Compound	Symmetry	Method	Result
Ti2WAu	P4/mmm	r2SCAN	g(E_F) 0.80 per eV per atom
Ba2CoO4	Pnma	HSE06	calculated direct gap E_g^dir 3.19 eV